{"formula": "AlC2Cr4In", "sg": "P-6m2, #187", "case": "(11-20) facet, film 7.2 angstroms in thickness", "xc": "DFT (LDA)", "remark": "doubtful", "work function [eV]": 4.02}
{"formula": "Co8Pt3", "sg": "C2/m, #12", "xc": "DFT-r2SCAN", "lattice constant a [Å]": 8.172, "lattice constant b [Å]": 3.666, "lattice constant c [Å]": 9.333, "density [g/cm³]": 13.03, "mean distance to the nearest neighbour [Å]": 2.553, "β of the conventional cell [°]": 105.6}
{"formula": "Ge2KRb3Zn2", "sg": "Pm, #6", "case": "barium-for-rubidium substitution (BaRb) (site 3 of 3), site fraction 1/12", "xc": "DFT-r2SCAN", "lattice constant a [Å]": 6.771, "lattice constant b [Å]": 6.158, "lattice constant c [Å]": 6.688, "mean distance from the doped site to its 15 nearest neighbours [Å]": 3.913, "change in volume per atom [%]": -0.926}
{"formula": "CNb2", "sg": "P-3m1, #164", "xc": "BLYP", "calculated band gap [eV]": 0.00, "experimental value": "NbC0.5 (alloy, orthorhombic): band gap 0 eV (a metal, no gap)"}
{"formula": "SnGe6Se3Te4", "sg": "Cm", "case": "neutral Se vacancy (site 1 of 3), 42-atom cell, from the pure elements", "xc": "vdW-DF-cx", "remark": "doubtful: it includes the strain energy of another functional's geometry", "defect formation energy [eV]": 2.91}
{"formula": "FeRhSe2", "sg": "P-4m2, #115", "case": "sheet, 2 monolayers", "xc": "r2SCAN+D3(BJ)", "calculated band gap [eV]": 0.00}
{"formula": "O5Si2Zn", "sg": "Cmcm, #63", "case": "(001) facet, film 9.7 angstroms in thickness", "xc": "DFT-r2SCAN", "ionization potential [eV]": 7.64}
{"formula": "Hf6Ti2Zr", "sg": "P6/mmm, #191", "case": "(11-20) facet, film 9.7 angstroms in thickness", "xc": "DFT-r2SCAN", "work function [eV]": 4.28}